Simulation summary

ZrNbI4Br (P-1, No. 2)
functional: HSE06 hybrid DFT
computed band gap E_g: 1.46 eV

MgInGaTe4 (I-4, No. 82)
functional: HSEsol
computed band gap E_g: 2.10 eV